Calculated properties

r2SCAN+rVV10 gives the reaction Ge-Ge + NH3 → Ge-NH2 + H-Ge of one molecule with one Ge-Ge bond in non-crystalline GeSe (at one 2.6 Å bond picked as typical, with the attacked Ge bonded to 3 Se and 1 Ge, and the leaving Ge to 2 Se and 1 Ge at angles of 94° and 103° to the bond, in the product) (remark: a learned potential made the glass; the attacked bond doesn't fully break) a distance from the attacked Ge to the leaving Ge of 2.51 Å, a distance from the attacked Ge to the molecule's N of 1.85 Å, a distance from the molecule's N to the transferred H of 2.76 Å and a distance from the leaving Ge to the transferred H of 1.55 Å.